First-principles data

compound & case & functional & remark & mean reaction energy (from zero up to this coverage) [eV] & mean reaction energy (from 2.9 per nm² up to this coverage) [eV] \\
\hline
rearranged form of fluorinated β-Ga2O3(010), with terminal F and bridging F, after adsorbing 4.4 HF per nm² & reaction HF(g) → HF(surface, split or whole), 1.37 nm² cell & rev-vdW-DF2//r²SCAN+rVV10 & not checked against measurements; a rebuilt layer, which a real surface needn't reach & -0.96 & -0.95 \\